[GGA-PBEsol] single Nb adatom at a triangular-microfacet step edge (B step) on the (0001) face of Ti (remark: the adatom is metastable, as it's lower once it enters or rearranges the surface; the program warned about an electronic state): distance to the nearest Ti atom at the step's foot = 2.43 Å, magnitude of the Hirshfeld spin moment at the step's foot = 0.00 Bohr magnetons